| formula | space group | system | functional | remark | result |
|---|---|---|---|---|---|
| ordered In₀.₂₅Al₀.₇₅As | P4̄3m, No. 215 | substitutional carbon impurity at the indium site (C_In), an ordered alloy | DD-RSH-CAM | - | shortest C–As bond length, q = +1 2.10 Å; off-center distance of the C dopant, charge state +1 0.04 Å; shortest C–As bond length, q = 0 2.16 Å; off-center distance of the C dopant, charge state 0 0.02 Å; shortest C–As bond length, q = -1 2.23 Å; off-center distance of the C dopant, charge state -1 0.01 Å |
| alpha-arsenic telluride | C2/m, No. 12 | carbon interstitial defect (Cᵢ) | hybrid DFT (HSE06) | this charge state isn't settled | shortest C–As bond length, q = -2 1.94 Å |